Calculated properties

## Ir2BC (space group P-6m2)
HSE results
theoretical bandgap: 0.00 eV

## Zn₃GaFeO₆ (space group #160), on the lattice of Zn3InFeO6
GGA-PBEsol results
theoretical bandgap: 0.00 eV

## W₃Ir₂Ni (space group #123)
HSE03 results
theoretical bandgap: 0.00 eV

## KZrS2 (space group R-3m)
HSE results
theoretical bandgap: 0.00 eV

## Zr₃HfO₈ (space group #25)
HSE06@PBE results
theoretical bandgap: 6.17 eV

## NaLiHfTeO₆ (space group #146)
DD-PBE0 results
theoretical bandgap: 6.07 eV

## In₂Cu₂Hf₂Se₅S (space group #6), -1.5% uniaxial strain along [100]
HSE results
theoretical bandgap: 0.92 eV

## Zr₂IrCo (space group #166)
r²SCAN results
theoretical bandgap: 0.00 eV

## LaB₆ (space group #221)
HSE results
theoretical bandgap: 0.00 eV

## AgGa5 (space group I4/mcm)
HSE results
theoretical bandgap: 0.00 eV

## Co₃B (space group #121)
SOGGA results
theoretical bandgap: 0.00 eV
experiment: Co3B (Pnma): band gap = 0 eV (a metal, no gap)

## La₂AsN (space group #123), +2.4% uniaxial strain along [110], other dimensions held
LDA (VWN) results
theoretical bandgap: 0.00 eV